Computed values

* AgCu2Pt (space group I4/mmm), Ni_{Cu} defect, 1-in-16 replacement: PBEsol substitution energy 0.37 eV
* AgAlCdTe3 (space group Cm), Na_{Cd} defect, 1-in-6 replacement: PET-OMat-S+D3(BJ) (machine-learned potential) substitution energy -0.42 eV
* Fe2MnNZn (space group P4/mmm), Cd_{Fe} defect, 1-in-12 replacement: PBEsol substitution energy 2.70 eV
* Nb6Mo5Ge (space group C2/m), W substituting for Mo (site 3 of 3), 1 in 10: r2SCAN-L (remark: doubtful: it includes the strain energy of another functional's geometry) substitution energy 0.24 eV
* Cl6K2S (space group Fm-3m), Se_{Cl} defect, 1-in-24 replacement: MACE-MPA-0 (machine-learned potential) substitution energy 1.50 eV
* CdIn2Se4 (space group Fmm2), Sc_{In} defect (site 2 of 2), 1-in-8 replacement: HSE06 (remark: doubtful: it includes the strain energy of another functional's geometry) substitution energy -2.30 eV
* S2Sn (space group I41/amd), Pd_{Sn} defect, 1-in-8 replacement: optB88-vdW (remark: doubtful: it includes the strain energy of another functional's geometry) substitution energy 0.51 eV
* La2Pd3InSi4 (space group P-4m2), Cu substituting for Pd (5-fold site), 1 in 12: PET-OMat-S (machine-learned potential) substitution energy 1.05 eV
* Ca2Cu2Mg (space group P-3m1), Cd_{Mg} defect, 1-in-6 replacement: HSE06 substitution energy -0.09 eV
* Ge2Sb2SeTe4 (space group Cm), Cd_{Sb} defect (next to 2 Se and 4 Te), 1-in-8 replacement: SOGGA11 (remark: doubtful: it includes the strain energy of another functional's geometry) substitution energy -0.59 eV
* B2 NiAl (space group Pm-3m), In substituting for Ni, 1 in 16: HSE06 (remark: doubtful) substitution energy 2.96 eV
* BiSb5Se2Te7 (space group P3m1), As_{Se} defect (3-fold site), 1-in-6 replacement: mBEEF (remark: doubtful: it includes the strain energy of another functional's geometry) substitution energy 0.97 eV
* V2MoCr (space group Fm-3m), Hf substituting for Mo, 1 in 8: OFR2 (remark: doubtful: it includes the strain energy of another functional's geometry) substitution energy 1.27 eV
* Ca3O8V2 (space group C2/m), Pd_{Ca} defect (site 1 of 2), 1-in-12 replacement: r2SCAN (remark: doubtful: the cell's symmetry or starting geometry may have kept it from a lower structure) substitution energy 7.59 eV
* Al2Ru (space group I4/mmm), Nb_{Al} defect, 1-in-18 replacement: r2SCAN+D3(BJ)-ATM substitution energy 1.89 eV
* Ca2CoNiN2 (space group Pmmm), Fe substituting for Co, 1 in 4: PBEsol (remark: doubtful) substitution energy 0.03 eV